| Crystal | Space group | System | Functional | Remark | E<sub>vac</sub> − E<sub>F</sub> [eV] |
|---|---|---|---|---|---|
| AlAgCo<sub>2</sub>(11-20) slab | P3m1 | 5.4 Å film | GGA-PBEsol | - | 4.3 |
| NbZrO<sub>4</sub>(001) slab | C2/m | 19.2 Å film | HISS | doubtful: a missing or small moment may come from starting with too little spin, or none | 2.3 |